- CHF<sub>3</sub>(ads) on bare cubic-phase TaN(100), distorted, 0.65 intact molecules per nm²: vdW-DF2 (remark: the thin slab distorts; the surface is metastable, as it has a lower form) shortest interfacial F-Ta bond, adsorbate F to substrate Ta 2.62 Å